Calculated properties

## gaseous CuF(dmap), name: (1-dimethylamino-2-propoxo)fluorocopper
binary-encounter-Bethe (BEB) theory on G0W0 levels//ωB97X-D3(BJ) results
remark: not checked against measurements
electron-impact TICS at 70 eV: 20.6 Å²
electron-impact TICS at 100 eV: 21.1 Å²
electron-impact TICS at 200 eV: 18.4 Å²
electron-impact TICS at 500 eV: 11.8 Å²
electron-impact TICS at 1000 eV: 7.44 Å²

## Si-Si cleavage reaction between F⁻(aq) and the SiH(SiH3)2-SiH3 cluster model of silicon, explicit solvation by 6 extra waters, 1 molar etchant, direct channel, not via an adduct
PBE0-D3(BJ)/SMD//B3LYP-D4 results
remark: this method missed its lab check
Gibbs free energy of the reactant complex relative to the separated reactants at 25 °C: 31.7 kJ mol⁻¹
Gibbs energy with respect to the infinitely separated reactants of the intermediate with the bond cleaved and a new group attached to the centre at 25 °C: 113.4 kJ mol⁻¹
G(TS2) − G(separated reactants) at 25 °C (TS2: Si–O formation + 2 H transfers): 123.3 kJ mol⁻¹
G(product complex) − G(separated reactants) at 25 °C: 7.3 kJ mol⁻¹

## an extra Ag atom in hydrogenated amorphous silicon carbide (SiC:H) with 42% H, charge +1, mean over cells
RPA on r2SCAN's orbitals results
remark: not checked against measurements; the glass is a bond-switching model; from 1 of 3 cells
change from r2SCAN in the barrier to migrate 10 Å from the lowest site: -0.06 eV

## diamond-cubic Ge (space group Fd-3m), C on Ge's site next to N on Ge's site, at the measured lattice, charge -2, spin 1/2, about C1 symmetry, nucleus: C with 1 N at 1.24 Å and 2 Ge at 2.05 to 2.10 Å, part of the defect, 4.3 Å from the atom with the most spin
r2SCAN on HSE06 geometries results
remark: probably depends on the cell's size; in a test radical the isotropic part was over 25% off the all-electron value
A_iso(¹³C): 2.81 MHz
¹³C anisotropic hyperfine parameter b (A∥ = a + 2b): -0.16 MHz

## antipolar orthorhombic (Pbca) HfO2 with N on 3.12% of the anion sites and F on 3.12% of the anion sites, variable-cell relaxation to zero stress, Hf32O60N2F2 supercell
DFT-PBEsol results
remark: not checked against measurements
relative energy with respect to the ferroelectric Pca2_1 phase: -15.5 meV per formula unit

## zinc blende Al0.75Sc0.25N with Mg on 8.33% of the cation sites and Zr on 8.33% of the cation sites, stress-free, one quasi-random Al28Sc12Zr4Mg4N48 cell
r2SCAN+rVV10 results
mean atomic charge of Al from Bader analysis: 2.48 e
mean atomic charge of Sc from Bader analysis: 1.86 e
mean atomic charge of Mg from Bader analysis: 1.69 e
mean atomic charge of Zr from Bader analysis: 2.25 e
mean atomic charge of N from Bader analysis: -2.24 e

## HZO (HfZrO4) (space group Pc), Hf-site Ta (Ta_{Hf}), net magnetization 1 μB (q = 0), 2 μB (q = -1)
HISS results
total mass-weighted distortion ΔQ (0/-1): 1.37 amu^½ Å
max. atomic displacement, 0/-1: 0.14 Å

## clean RuO2(110), reaction H2 → H* + H* (dissociative adsorption), lateral cell area of 1.18 nm²
transition-state theory on rev-vdW-DF2//r2SCAN+rVV10 results
remark: r2SCAN+rVV10 missed its lab check on barriers; its electronic state is in doubt; r2SCAN+rVV10's magnetism here may be an artefact
log10(rate/s⁻¹) per free site from the gas at 1 Torr, 100 °C: 4.9
log10(rate/s⁻¹) per free site from the gas at 1 Torr, 200 °C: 4.6
log10(rate/s⁻¹) per free site from the gas at 1 Torr, 300 °C: 4.4
log10(rate/s⁻¹) per free site from the gas at 1 Torr, 400 °C: 4.2
log10 k_ads→TS (k in s⁻¹) at 100 °C: 8.5
log10 k_ads→TS (k in s⁻¹) at 200 °C: 9.3

## gaseous Ni(CH2CHCH2)Cp, 10 Pa in 100 Pa N2
unimolecular rate theory on ωB97M-V//PBE0-D3(BJ) results
remark: this method missed its lab check on main-group rates; the fastest channel needs a change of spin, so may be far slower
log k upper limit (base 10, k in s⁻¹) for total one-step unimolecular decomposition at 100 °C: -13.8
log k upper limit (base 10, k in s⁻¹) for total one-step unimolecular decomposition at 200 °C: -6.6
log k upper limit (base 10, k in s⁻¹) for total one-step unimolecular decomposition at 300 °C: -1.9
log k upper limit (base 10, k in s⁻¹) for total one-step unimolecular decomposition at 400 °C: 1.4

## zinc-blende CdS (space group F-43m), Re on Cd's site
r2SCAN with HSE06 band edges results
most positive stable charge: 3 e
lowest thermodynamically stable charge state: 0.00 e

## V_O–S complex near the a-Al2O3/a-InGa3Zn2O8 interface, 0.7 Å from interface 1 on the amorphous Al2O3 side
hybrid DFT (HSE06) results
remark: one site in one model; a metastable level; the defect moves or rebonds away from this site; includes a wider rearrangement of the stack; an unsure charge correction; its depth differs with its charge; this method missed its lab check
(+4/+3) charge transition level above the VBM of amorphous InGa3Zn2O8: 1.24 eV

## bare NbN(100), recoil ejection of Nb from the surface, kick along the outward normal to the Nb atom, which has 5 Nb-N bonds to the surface and lies 0.35 Å below the highest atom, 0.78 nm² cell at 0 K
RPBE on r2SCAN geometries results
remark: not checked against measurements
unrelaxed removal energy of neutral Nb (all atoms fixed): 8.32 eV

## ZrSiO4 glass, one triplet O2 molecule, at one cell's bottleneck, in a ring of 2 Zr, 3 Si and 5 O atoms, centred 1.89 Å from the nearest atom of the undisturbed glass, closest contact O to O 2.21 Å, at the transition state
r2SCAN+rVV10 results
remark: a learned potential made the glass; the search can miss sites where the gas takes an electron or reacts
net Bader charge on the molecule: -0.22 e
on-molecule spin as a fraction of the free-molecule spin (S/S_free): 0.89
separation of the bonded atoms in the molecule: 1.257 Å
maximum atomic displacement of the glass: 0.77 Å
glass strain energy: 1.03 eV

## monoclinic ZrO2 (space group P21/c), Fe on Zr's site, net spin 5 μB at charge -1 and 4 μB at charge -2
hybrid DFT (HSE06) results
remark: the carrier changes its orbital on the way; such barriers missed their lab check, and real ones can be far lower
E_b (Marcus), electron capture, q = -1: 0.22 eV

## SiO2 on 4H-SiC(1-100), interstitial H (charge 0; spin moment 1 μB; 0.1 Å into the 4H-SiC from the interface; nearest its centre are H at 0.0 Å, C at 1.1 Å and O at 2.3 Å) in a stack
PBEsol on HSE06 geometries results
remark: atoms' shifts narrowly missed their lab check; one small model of the interface
average initial-state C 1s BE shift due to the defect for 2 atoms 3.3 Å from its center: -0.04 eV

## Ga7AlAs8 (space group F-43m), Al-site K (K_{Al}), atomically ordered alloy
DD-RSH-CAM results
remark: this charge state isn't settled
nearest-neighbor K-As distance (charge state +1): 2.83 Å
Δr(K) from the lattice site, q = +1: 1.16 Å